HSE06 run on α-Al2O3 in R-3c, Mg on Al's site next to Zn on Al's site, charge -1, spin 1/2, about C1 symmetry, nucleus: Zn with 6 O at 1.92 to 2.13 Å, part of the defect, 2.08 Å from the atom with the most spin (remark: HSE06, which gave the structure, may spread the hole too far; the isotropic part lacks core polarization) finished: zinc-67 hyperfine interaction along the principal axis of weakest coupling = -25.3 MHz, intermediate-magnitude principal value of the ⁶⁷Zn hyperfine tensor = -65.0 MHz, largest-magnitude principal value of the ⁶⁷Zn hyperfine tensor = -69.4 MHz
HSE06 run on rutile stannic oxide, Zn on the Sn site adjacent to N on the O site, charge +2, spin 1/2, about C1 symmetry, nucleus: Zn with 3 O at 1.86 to 1.91 Å and 1 N at 2.17 Å, part of the defect, 2.17 Å from the atom with the most spin (remark: the isotropic part lacks core polarization) finished: zinc-67 hyperfine interaction along the principal axis of weakest coupling = -3.36 MHz, intermediate-magnitude principal value of the ⁶⁷Zn hyperfine tensor = -4.34 MHz, largest-magnitude principal value of the ⁶⁷Zn hyperfine tensor = 10.3 MHz
HSE06 run on bixbyite indium sesquioxide in Ia-3, Zn on the In site adjacent to Ge on the In site, charge +1, spin 1/2, on the In site with 6 O at a mean 2.18 Å and the In site with 6 O at a mean 2.19 Å, about C1 symmetry, nucleus: Zn with 5 O at 2.04 to 2.19 Å, part of the defect, 2.19 Å from the atom with the most spin (remark: a lower, rearranged state exists; the isotropic part lacks core polarization) finished: zinc-67 hyperfine interaction along the principal axis of weakest coupling = -37.5 MHz, intermediate-magnitude principal value of the ⁶⁷Zn hyperfine tensor = -40.2 MHz, largest-magnitude principal value of the ⁶⁷Zn hyperfine tensor = -46.5 MHz
HSE06 run on silicon-I, Cr at an interstitial site adjacent to substitutional Zn, charge -1, spin 5/2, about C3v symmetry, nucleus: Zn with 4 Si at 2.28 to 2.45 Å and 1 Cr at 2.48 Å, part of the defect, 2.48 Å from the atom with the most spin (remark: the isotropic part lacks core polarization) finished: zinc-67 hyperfine interaction along the principal axis of weakest coupling = -2.28 MHz, intermediate-magnitude principal value of the ⁶⁷Zn hyperfine tensor = -2.36 MHz, largest-magnitude principal value of the ⁶⁷Zn hyperfine tensor = -2.36 MHz
HSE06 run on wurtzite ZnO in P63mc, Pb on Zn's site, charge +1, spin 1/2, about C3v symmetry, nucleus: Zn with 4 O at 1.95 to 2.01 Å, 3.31 Å from the atom with the most spin, mean of 3 alike (remark: the isotropic part lacks core polarization) finished: zinc-67 hyperfine interaction along the principal axis of weakest coupling = -2.02 MHz, intermediate-magnitude principal value of the ⁶⁷Zn hyperfine tensor = -2.97 MHz, largest-magnitude principal value of the ⁶⁷Zn hyperfine tensor = -2.99 MHz